Task: estimate the harmonic transition-state theory on rev-vdW-DF2 result for the dissociation of adsorbed Ru(chd)(CO)3 into adsorbed Ru(CO)3 and adsorbed chd on Ru(0001) (chd: 1,3-cyclohexadiene) (remark: this method missed its lab check on barriers; a ligand is bound by another atom than usual; only an estimate, as no saddle converged).
Answer: log10 k_b (s⁻¹ per site, unit coverages) at 300 °C -6.1

Q: What does r²SCAN+rVV10//rev-vdW-DF2 give for the reaction Mo((CH3)3CN)2* → Mo(CH3C(CH2)(CH3)N)((CH3)3CN)* + H* on Mo/Si-terminated tetragonal MoSi2(110) (remark: the same calculation in rev-vdW-DF2 missed its lab check)?
A: The activation barrier relative to the adsorbed reactant is 1.63 eV.